{"formula": "aqueous cleavage of the Si-C bond of Si(OH)3-CH=CH2 (a cluster model of a low-k film, as made or after a plasma) by F⁻", "case": "plus 3 explicit H2O, etchant conc. 1 M, proceeding associatively", "xc": "r²SCAN-D4/SMD//B3LYP-D4", "remark": "this method missed its lab check", "Gibbs energy barrier at 25 °C (largest rise from the reactants or any minimum reached first) [kJ/mol]": 122.9, "log10 of the Eyring rate per bond in s⁻¹ (25 °C, 1 mol/L of etchant)": -8.7}
{"formula": "SiF₃-Si(SiH₃)₃ + HO₂⁻ reaction in water (Si–Si bond oxidation, silicon cluster model)", "case": "3 additional explicit water molecules, 1 M etchant, stepwise oxidation", "xc": "ωB97M-V/C-PCM//B3LYP-D4", "remark": "this method missed its lab check", "Gibbs energy barrier at 25 °C (largest rise from the reactants or any minimum reached first) [kJ/mol]": 37.4, "log10 of the Eyring rate per bond in s⁻¹ (25 °C, 1 mol/L of etchant)": 6.2}
{"formula": "the aqueous cleavage of the Si-Si bond of Si(OH)3-SiH3 (a cluster model of silicon) by HF2⁻", "case": "2 further explicit waters, etchant at 1 mol/L, associative path", "xc": "DLPNO-CCSD(T)/CBS//B3LYP-D4 plus ωB97M-V/SMD solvation", "remark": "this method missed its lab check", "Gibbs energy barrier at 25 °C (largest rise from the reactants or any minimum reached first) [kJ/mol]": 52.1, "log10 of the Eyring rate per bond in s⁻¹ (25 °C, 1 mol/L of etchant)": 3.7}
{"formula": "the aqueous cleavage of the Ti-N bond of Ti(NH2)3-NHTi(NH2)3 (a cluster model of a nitrogen-rich nitride of Ti) by H2O2 (keeping its O-O bond)", "case": "3 further explicit waters, etchant at 1 mol/L, a path on which the metal first binds the new group", "xc": "r²SCAN-D4/SMD//B3LYP-D4", "remark": "this method missed its lab check; another path, with a much lower barrier, may be taken instead; the metal has fewer neighbors than in many solids, so may react far more easily than its film; the metal may hold too few waters; ωB97M-V's barriers on metals are below measured ones; forms with a further bridge, which can be much lower, were left out", "Gibbs energy barrier at 25 °C (largest rise from the reactants or any minimum reached first) [kJ/mol]": 37.0, "log10 of the Eyring rate per bond in s⁻¹ (25 °C, 1 mol/L of etchant)": 6.3}